Computed values

compound & space group & system & theory & remark & formation enthalpy [eV] \\
\hline
monoclinic N8 Sc5 Y3 & P2/m & $\mathrm{Sc_{Y}}^{0}$ (site 3 of 3), vs. pure elements, 32 atoms/cell & r2SCAN meta-GGA & - & -0.5 \\
Ag12Zn3Sn & P4/mmm & neutral Zn-on-Ag antisite (site 5 of 5), 32-atom cell, from the pure elements & MACE-MPA-0 (machine-learned potential) & - & 0.0 \\
SrPd6Si4 & P-6m2 & neutral O interstitial, 33-atom cell, from the pure elements & MACE-MPA-0 (machine-learned potential) & - & -2.1 \\
cubic Ir7 Mo1 & Fm$\bar{3}$m & $\mathrm{V_{Ir}}^{0}$ (next to 10 Ir and 2 Mo), 32-site supercell, μ_Ir at the Ir-rich limit & r2SCAN meta-GGA & doubtful & 2.4 \\
rhombohedral Ag1 Rb5 Sb2 & R$\bar{3}$m & $\mathrm{Rb_{Ag}}^{0}$, vs. pure elements, 32 atoms/cell & r2SCAN meta-GGA & - & 1.3 \\
rhombohedral Ge4 Ni1 Pt2 & R$\bar{3}$m & $\mathrm{V_{Ge}}^{0}$ (6-fold site), vs. pure elements, 28 atoms/cell & DFT (PBEsol) & - & 1.9 \\
tetragonal Ag1 F4 K1 & I4/mcm & $\mathrm{Ag_{i}}^{0}$, vs. pure elements, 24 atoms/cell & DFT (PBEsol) & - & 0.5 \\
Hf3RhCu2Al3 & P31m & neutral Rh-on-Al antisite, 54-atom cell, from the pure elements & DFT (PBEsol) & - & 0.8 \\
tetragonal C1 Ce1 Mo2 Si2 & P4/mmm & $\mathrm{V_{Si}}^{0}$, vs. pure elements, 24 atoms/cell & PET-OMat-S (machine-learned potential) & - & 2.1 \\
rhombohedral As7 Ga2 In5 & R3m & $\mathrm{V_{As}}^{0}$ (site 3 of 7), vs. pure elements, 42 atoms/cell & r2SCAN meta-GGA & doubtful & 2.6 \\
CuAsO4 & I-4 & neutral H interstitial, 24-atom cell, from the pure elements & optB86b-vdW & doubtful: it includes the strain energy of another functional's geometry & -1.4 \\
Y3Rh4In7 & P-1 & neutral Y-on-Rh antisite (9-fold site), 28-atom cell, from the pure elements & r2SCAN+SOC & doubtful: it includes the strain energy of another functional's geometry & 1.9 \\
Mo1 Se2 Te2 W1 & - & $\mathrm{W_{Mo}}^{0}$ in a sheet, vs. pure elements, 36 atoms/cell & TM & doubtful: it includes the strain energy of another functional's geometry & 0.6 \\
monoclinic Al2 N3 Sc1 & Cm & $\mathrm{F_{i}}^{0}$, vs. pure elements, 36 atoms/cell & TPSS & doubtful: it includes the strain energy of another functional's geometry & -0.6 \\
Ga2Al4N3P3 & Cm & neutral N vacancy (site 2 of 3), 24-atom cell, from the pure elements & r2SCAN meta-GGA & - & 3.8 \\
Pd12In3Sn & P4/mmm & neutral Pd vacancy (site 5 of 5), 32-atom cell, from the pure elements & DFT (PBEsol) & - & 1.2 \\
rhombohedral Au1 Pd8 Sn6 & R$\bar{3}$ & $\mathrm{Pd_{i}}^{0}$, vs. pure elements, 30 atoms/cell & HSE06 hybrid DFT & doubtful: it includes the strain energy of another functional's geometry & -1.2 \\
trigonal Hf1 N1 Ti1 & P3m1 & $\mathrm{Ti_{i}}^{0}$, vs. pure elements, 27 atoms/cell & r2SCAN meta-GGA & - & 3.9 \\
orthorhombic N8 Nb3 Ta1 Zr4 & Amm2 & $\mathrm{V_{Nb}}^{0}$ (site 1 of 3), vs. pure elements, 32 atoms/cell & MACE-MPA-0 (machine-learned potential) & - & 1.8 \\
orthorhombic Cu8 Ti7 W1 & Amm2 & $\mathrm{V_{Ti}}^{0}$ (site 2 of 5), vs. pure elements, 32 atoms/cell & DFT-LDA & doubtful: it includes the strain energy of another functional's geometry & 3.7 \\
tetragonal Ca2 N1 Ni1 Pt1 & P4/mmm & $\mathrm{V_{Ni}}^{0}$, vs. pure elements, 30 atoms/cell & PET-OMat-S (machine-learned potential) & - & 2.0 \\
tetragonal Ga2 Mg1 Ti1 & P4/mmm & $\mathrm{V_{Ti}}^{0}$, vs. pure elements, 32 atoms/cell & r2SCAN meta-GGA & - & 1.2 \\
tetragonal Ag1 K1 Se1 & P4/nmm & $\mathrm{V_{K}}^{0}$, vs. pure elements, 24 atoms/cell & r2SCAN+D3(BJ)-ATM & - & 2.6 \\
InGa6P3As4 & P1 & neutral P-on-As antisite (site 4 of 4), 28-atom cell, from the pure elements & HSE06 hybrid DFT & doubtful: it includes the strain energy of another functional's geometry & 0.0 \\
Mg9In4 & I4/m & neutral In vacancy, 39-atom cell, Mg-rich & MACE-MPA-0 (machine-learned potential) & - & 0.7 \\
orthorhombic Cs2 Li2 Se4 Zr1 & C222 & $\mathrm{V_{Li}}^{0}$ (site 2 of 2), vs. pure elements, 36 atoms/cell & SevenNet-l3i5 (machine-learned potential) & - & 2.1 \\
monoclinic Mo1 Ni4 Si9 Ti1 & Cm & $\mathrm{Ni_{i}}^{0}$, vs. pure elements, 45 atoms/cell & r2SCAN meta-GGA & - & -0.6 \\
monoclinic Al2 In1 Sb3 & Pm & $\mathrm{V_{In}}^{0}$ (site 2 of 2), vs. pure elements, 24 atoms/cell & DFT (PBEsol) & doubtful & 2.3 \\
NbPdCu4 & F-43m & neutral Cu-on-Pd antisite, 24-atom cell, from the pure elements & WC & doubtful: it includes the strain energy of another functional's geometry & 1.2 \\
monoclinic Al1 Au3 Pd1 & C2/m & $\mathrm{N_{i}}^{0}$, vs. pure elements, 30 atoms/cell & OFR2 & doubtful: it includes the strain energy of another functional's geometry & 1.3 \\
tetragonal Al3 Co2 Pd1 & P4/mmm & $\mathrm{V_{Pd}}^{0}$, vs. pure elements, 24 atoms/cell & rVV10 & - & 1.7 \\
rhombohedral Ga1 Mg1 Ni1 Sr1 & R3m & $\mathrm{Ni_{Mg}}^{0}$, vs. pure elements, 32 atoms/cell & WC & doubtful: it includes the strain energy of another functional's geometry & 0.4 \\